Calculated properties

According to GGA-PBE, Ru2Rh (C2/c) (remark: doubtful: it includes the strain energy of another functional's geometry) has a formation energy of 0.05 eV per atom.
According to GGA-PBE, the (11-20) surface of InAlAsSb (P3m1) (8.6 Å film) has an electron affinity of 3.96 eV.
According to optB88-vdW, the (100) facet of ordered In0.8Ga0.2Sb (I-4m2, no. 119) (4.6 Å thick layer) has an electron affinity of 4.20 eV.
At the MS2 level, a substitutional bismuth impurity at the germanium site in tetragonal MoGe2 (substitution level 1/18) (remark: doubtful: it includes the strain energy of another functional's geometry) shows a substitution energy of 2.26 eV.
According to HSE06@PBE, the (001) facet of pyrite-type PtP2 (11.4 Å thick layer) (remark: doubtful: the step to a band edge, which was taken from another method's bands, may not hold here) has an electron affinity of 5.24 eV.
At the r2SCANh level, Cd3TeS2 (Cm, no. 8) shows a calculated widest gap near the Fermi level of 2.039 eV and a calculated gap between filled and empty levels of 2.039 eV.
According to PET-MAD-S 1.6 (machine-learned potential), ordered Al0.5In0.25Ga0.25Te (I222, no. 23) (remark: doubtful: the cell and its end members may not have kept one structure) has an energy of mixing from In3GaTe4 and Al3GaTe4 in the I-42m structure of -59.30 meV/atom.
According to HSE06@PBE, an isolated sheet of AlGa5Se6 (remark: doubtful) has an electron affinity of 3.42 eV.